First-principles data

HSE12 gives P substituting for S (PS) in titanium(II) sulfide (TiS) (space group P$\bar{6}$m2) (1 in 27) a N(E) within ~0.4 eV of E$_F$ of 0.120 states/eV per atom.
BEEF-vdW gives ScZrRuCo (space group F$\bar{4}$3m) a N(E) within ~0.4 eV of E$_F$ of 0.556 states/eV per atom.
r²SCAN+rVV10 predicts that NiIn$_5$ (space group I4/mcm) has a N(E) within ~0.4 eV of E$_F$ of 0.305 states/eV per atom.
LAK gives MgNiH$_3$ (space group Pm$\bar{3}$m) a N(E) within ~0.4 eV of E$_F$ of 0.123 states/eV per atom.
HSE06 gives a neutral vacant Cr site (VCr) in Ti$_2$CrRh (space group P4/mmm) (32-atom cell) a N(E) within ~0.4 eV of E$_F$ of 0.612 states/eV per atom.
HSE06 predicts that Ti substituting for Nb (TiNb) (site 2 of 5) in Nb$_5$CrCN$_5$ (space group Pm) (1 in 10) (remark: not the ground state) has a N(E) within ~0.4 eV of E$_F$ of 0.295 states/eV per atom, a spin polarization ratio near the Fermi energy of 3.51 %, a total spin moment m$_s$ of the cell of 5.724 μ_B and a maximum local spin moment of 2.859 μ_B.
vdW-DF2 predicts that Mn$_{16}$SiGe (space group C2/m) has a N(E) within ~0.4 eV of E$_F$ of 1.439 states/eV per atom and a mixing energy relative to Mn$_8$Si and Mn$_8$Ge in the I4/mmm structure of 1.689 meV atom⁻¹.
r²SCAN gives 6H-BaFeO$_3$ a N(E) within ~0.4 eV of E$_F$ of 0.227 states/eV per atom, a spin polarization ratio near the Fermi energy of -90.33 % and a maximum local spin moment of 3.737 μ_B.
OFR2 predicts that Ta3V5Mo4Os4 (space group P-43m) has a N(E) within ~0.4 eV of E$_F$ of 0.493 states/eV per atom.
r²SCAN gives Al substituting for Ge (site 1 of 3) in La2Ni3RhGe4 (space group C222) (1 in 12) a N(E) within ~0.4 eV of E$_F$ of 0.584 states/eV per atom.
PBEsol gives a neutral vacant Cu site (VCu) in CaCu$_6$O$_8$ (space group Fm$\bar{3}$m) (30-atom cell) a N(E) within ~0.4 eV of E$_F$ of 0.485 states/eV per atom.
r²SCAN+D3(BJ) gives Ga substituting for Zn in Ti2PdZn (space group F-43m) (1 in 8) a N(E) within ~0.4 eV of E$_F$ of 0.703 states/eV per atom, a spin polarization ratio near the Fermi energy of 58.25 %, a total spin moment m$_s$ of the cell of 19.45 μ_B and a maximum local spin moment of 1.284 μ_B.
r²SCAN gives Hf$_6$NiPd$_5$Ga$_6$ (space group P3) (far pair) a N(E) within ~0.4 eV of E$_F$ of 0.368 states/eV per atom and a pairwise interaction energy ΔE$_{int}$ (positive = repulsive) of 0.018 eV.
HSE06 gives neutral Ba on the As site (BaAs) in Ba$_2$As (space group Fm$\bar{3}$m) (24-atom cell) a N(E) within ~0.4 eV of E$_F$ of 0.531 states/eV per atom.
r²SCAN predicts that neutral Ti on the Zn site (TiZn) in TiPtNiZn (space group I$\bar{4}$m2) (32-atom cell) (remark: doubtful: the average over energy may be far from the value at the Fermi level itself, and can even change the other way) has a N(E) within ~0.4 eV of E$_F$ of 0.586 states/eV per atom.
BEEF-vdW predicts that Cu₂IrCoHf₂Sc₂ (space group P4̄m2) has a N(E) within ~0.4 eV of E$_F$ of 0.741 states/eV per atom.
r²SCAN+D3(BJ) gives N substituting for Se (N$_{Se}$) (next to 1 Sn and 2 V) in VSnS$_2$Se$_2$ (space group Cm) (1 in 12) a N(E) within ~0.4 eV of E$_F$ of 0.361 states/eV per atom, a spin polarization ratio near the Fermi energy of 58.49 %, a total spin moment m$_s$ of the cell of 5.019 μ_B and a maximum local spin moment of 1.353 μ_B.
vdW-DF-cx gives Sn substituting for Al (4-fold site) in Ba7Al4Ge9 (space group Fmm2) (1 in 8) a N(E) within ~0.4 eV of E$_F$ of 0.326 states/eV per atom.
r²SCAN+rVV10 gives Mg$_2$TiGa (space group P4/mmm) a N(E) within ~0.4 eV of E$_F$ of 0.523 states/eV per atom.
r²SCAN+D3(BJ) gives Hf$_4$SSe$_6$Te (space group P3m1) a N(E) within ~0.4 eV of E$_F$ of 0.176 states/eV per atom.
HSE06 predicts that a neutral vacant N site (VN) (site 2 of 3) in In$_3$Al$_2$N$_3$As$_2$ (space group Cm) (30-atom cell) has a N(E) within ~0.4 eV of E$_F$ of 0.154 states/eV per atom.
LDA predicts that Ca$_6$Al$_2$O (space group C2/m) has a N(E) within ~0.4 eV of E$_F$ of 0.738 states/eV per atom.
vdW-DF-cx gives Sb substituting for Ge in La2Cu2GeSn (space group P-6m2) (1 in 4) a N(E) within ~0.4 eV of E$_F$ of 0.603 states/eV per atom.
HSE06 gives Nb substituting for Pd (NbPd) in CsCl-type PdAl (1 in 16) a N(E) within ~0.4 eV of E$_F$ of 0.283 states/eV per atom.